r2SCAN+D3(BJ) gives NbW₂S₃Te₂Se [Cm, no. 8] a density of 7.650 g/cm³, a mean distance to the nearest neighbour of 2.486 Å, a lattice constant a of 13.25 Å, a lattice constant b of 3.374 Å, a lattice constant c of 10.22 Å and a β of the conventional cell of 122.1 °.

r2SCAN predicts that the (11-20) facet of WTi₂VC₄ [R3m, no. 160] (film 4.5 angstroms in thickness) has a density of states within about 0.2 eV of the Fermi level of 0.521 states/eV per atom.

PBEsol+SOC predicts that the (0001) facet of Ru₃Co [P6₃/mmc, no. 194] (film 4.2 angstroms in thickness) has a density of states within about 0.2 eV of the Fermi level of 1.311 states/eV per atom, a largest spin moment on one atom of 0.782 μB and a largest orbital moment on one atom, in size of 0.046 μB.

PBEsol predicts that a neutral Zn vacancy (site 3 of 3) in ZrPt6Zn5 [C2/m] (36-atom cell) (remark: doubtful) has a density of states within about 0.4 eV of the Fermi level of 0.270 states/eV per atom.

HSE06+D3(BJ) predicts that a neutral Sn vacancy (next to 6 Se) in ZrSn2SSe5 [Cm] (27-atom cell) (remark: doubtful: the cell, or its vacuum, may be too small for this result) has a calculated widest gap near the Fermi level of 0.350 eV and a calculated gap between filled and empty levels of 0.000 eV.

PET-OMat-S (machine-learned potential) predicts that the neutral Vac_Sn defect in SnSb₁₁ [P3m1, no. 156] (48-atom supercell, Sb-rich conditions) has a formation energy of 1.35 eV.

r2SCAN predicts that the neutral Vac_Al defect (site 1 of 2) in In₂AlN₃ [P3m1, no. 156] (cell size N_atoms = 36) has a net spin moment of the cell of 3.002 μB and a largest spin moment on one atom of 0.542 μB.

PBEsol predicts that CsGaSe₂ [C2/c, no. 15] has a calculated smallest direct gap of 2.504 eV.

PBEsol predicts that K₄InCl₅ [I4/m, no. 87] has an electron effective mass of 0.59 m_e.

TASK predicts that Co substituting for Ni (site 2 of 3) in Fe7PtNi6 [P4/mmm] (16.7% Co) has a density of states within about 0.4 eV of the Fermi level of 0.674 states/eV per atom, a spin polarisation near the Fermi level of -59.33 %, a net spin moment of the cell of 26.2 μB and a largest spin moment on one atom of 3.122 μB.

r2SCAN gives the (11-20) surface of AlB2 [P6/mmm] (9.0 Å film) a density of states within about 0.2 eV of the Fermi level of 0.196 states/eV per atom.

PBEsol+DMFT predicts that Mn substituting for Ta in TaCo2 [Fd-3m] (12.5% Mn) has a largest lasting moment of a d shell in the paramagnet of 2.865 μB and a largest instantaneous moment of a d shell of 3.210 μB.

r2SCAN gives the Ir_Co defect in cobalt distannide [I4/mcm, no. 140] (1 in every 8 substituted) a substitution energy of -0.88 eV.

MACE-MPA-0 (machine-learned potential) gives Ta₃Te₄ [P6₃/m, no. 176] a formation energy of -0.29 eV/atom.

PBEsol predicts that the Se_O defect in SrB₂MnO₆ [R-3, no. 148] (1 in every 24 substituted) has a substitution energy of 4.69 eV.

PBEsol predicts that the (11-20) facet of La₂Ag₂SiSn [P3m1, no. 156] (film 9.3 angstroms in thickness) has a surface energy of 1.17 J/m2.

vdW-DF3-opt1 predicts that a 2D sheet of Hf₃TiSe₈ [R-3m, no. 166] (layer number N = 1) has a calculated smallest direct gap of 0.171 eV.

HSE06 gives the (10-10) facet of NbAuSe₂ [P6₃/mmc, no. 194] (film 8.9 angstroms in thickness) a calculated band gap of 0.00 eV.

r2SCAN+SOC gives Pt₅Zn₂Al [Pbam, no. 55] (remark: doubtful: it includes the strain energy of another functional's geometry) a formation energy of -0.63 eV/atom.

HSE06 predicts that Ga substituting for In in BaInSnH [P3m1] (11.1% Ga) has a lattice constant a of 4.742 Å, a lattice constant c of 5.441 Å, a mean distance from the doped site to its nearest neighbour of 1.726 Å and a change in volume per atom of -0.975 %.

PBEsol gives the neutral Vac_Sc defect (13-fold site) in Mg₃Sc₄Rh [P4/mmm, no. 123] (cell size N_atoms = 32) a density of states within about 0.4 eV of the Fermi level of 0.951 states/eV per atom, a spin polarisation near the Fermi level of 1.75 % and a largest spin moment on one atom of 0.080 μB.

PBEsol gives a 2D sheet of HfSTe (remark: doubtful) a work function of 4.97 eV.

mBEEF gives the I_Te defect (3-fold site) in LaMnOTe₂ [C2/m, no. 12] (1 in every 12 substituted) (remark: not the ground state) a density of states within about 0.4 eV of the Fermi level of 0.206 states/eV per atom, a net spin moment of the cell of 25.68 μB and a largest spin moment on one atom of 4.383 μB.

HSE06+D3 gives a 2D sheet of PtOF₂ [Pca2₁, no. 29] (layer number N = 1) a calculated band gap of 2.45 eV.

r2SCAN gives the (010) facet of ScRh₆Ga₅ [Cmmm, no. 65] (film 12.8 angstroms in thickness) a surface energy of 1.53 J/m2.

PBEsol predicts that a neutral La-on-Ru antisite in La2RuAgC [P4/mmm] (30-atom cell, from the pure elements) has a formation energy of 3.09 eV.

r2SCAN predicts that the (10-10) surface of CaSb [P63/mmc] (4.1 Å film) (remark: doubtful: the cells may differ in a second way, such as a distortion that only some of them made, so their differences needn't come from the stated change) has a surface energy of 0.58 J/m2.

LDA gives FeSbSe [P2₁/c, no. 14] a calculated band gap of 0.57 eV.

r2SCAN gives a neutral H interstitial in Sc4In3N7 [Imm2] (28-atom cell, from the pure elements) a formation energy of 1.67 eV.

HSE06 predicts that TiSiO4 [P-421m] has a volume of 9.0 Å³/atom.

HISS predicts that the (11-20) facet of LiAgC₂ [P-6m2, no. 187] (film 7.5 angstroms in thickness) has an ionization potential of 7.73 eV.

r2SCAN gives the (100) facet of CeNi₂Si₂ [I4/mmm, no. 139] (film 8.0 angstroms in thickness) a magnetic moment of 0.14 μB/atom.